First-principles data

Task: estimate the RPBE result for the (0001) surface of hexagonal diamond Sn (P63/mmc) (11.6 Å film, hydrogen-capped) (remark: doubtful).
Answer: density of states within about 0.2 eV of the Fermi energy 0.022 states/eV per atom

Task: estimate the rev-vdW-DF2 result for a sheet of GeSb2Te4 (R3m) (1 layer) (remark: doubtful).
Answer: valence band maximum below the vacuum level 5.3 eV